Computed values

crystal & symmetry & system & method & remark & result \\
\hline
NbZrO$_4$ & P-4m2 & Hf atom occupying a Zr lattice site, 1 of 4 replaced & PBE & doubtful & density of states within about 0.4 eV of the Fermi energy 0.512 states/eV per atom \\
ordered W$_{0.5}$Mo$_{0.5}$N & P3m1 & - & PBEsol & - & density of states within about 0.4 eV of the Fermi energy 0.670 states/eV per atom; Voigt–Reuss–Hill shear modulus 77.42 GPa; Hill Young's modulus E$_H$ 213.9 GPa; second-order elastic constant C$_{11}$ 373.8 GPa; second-order elastic constant C$_{12}$ 208.5 GPa; second-order elastic constant C$_{13}$ 249.0 GPa \\
ordered Si$_{0.5}$Sn$_{0.5}$ & P3m1 & Al atom occupying a Si lattice site (site 2 of 4), 25% Al substitution & LDA & - & density of states within about 0.4 eV of the Fermi energy 0.200 states/eV per atom \\
GeGa$_2$Sb$_2$Te$_7$ & P3m1 & Ti atom occupying a Ga lattice site (site 1 of 2), 1 of 8 replaced & rVV10 & - & density of states within about 0.4 eV of the Fermi energy 0.423 states/eV per atom \\
HfWO4 & P4/mmm & - & PBE & - & density of states within about 0.4 eV of the Fermi energy 0.618 states/eV per atom \\
NbZrCN & R3m & S atom occupying a N lattice site, 14.3% S substitution & r2SCAN+rVV10 & - & density of states within about 0.4 eV of the Fermi energy 0.322 states/eV per atom \\
RuZrSr$_2$O$_6$ & I4/m & neutral O vacancy defect (4-fold site), cell size N$_{atoms}$ = 30 & vdW-DF & - & density of states within about 0.4 eV of the Fermi energy 0.323 states/eV per atom; near-E$_F$ spin polarization -72.97 %; net μ$_{spin}$ per cell 6 Bohr magnetons; max. atomic spin moment m$_s$ 1.771 Bohr magnetons \\
ordered In$_{0.5}$Ga$_{0.5}$Bi & R3m & Se atom occupying a Bi lattice site (next to 3 Ga and 1 In), 7.14% Se substitution & PBE & - & density of states within about 0.4 eV of the Fermi energy 0.155 states/eV per atom \\